Q: What does DFT-r2SCAN give for GdAu6Si2 [P4/mmm]?
A: The total magnetic moment per atom is 0.8 μB/atom.

Task: estimate the DFT (LDA) result for tetragonal Sc4IrCo [P4/mmm, #123].
Answer: total magnetic moment per atom 0.1 μB/atom

Q: What does DFT (LDA) give for Li2MgCuF6 [P4/mmm]?
A: The total magnetic moment per atom is 0.1 μB/atom.

Q: What does DFT-PBEsol give for bixbyite-type nickelic oxide (remark: doubtful: two programs disagree under PBEsol)?
A: The total magnetic moment per atom is 0.1 μB/atom.